Calculated properties

1. Mg₃AmP₃ (P6₃/mmc): r2SCAN Am 6d PDOS at EF (states/eV/Am atom) 0.13, Am 5f PDOS at EF (states/eV/Am atom) 1.81, P 3p PDOS at EF (states/eV/P atom) 0.32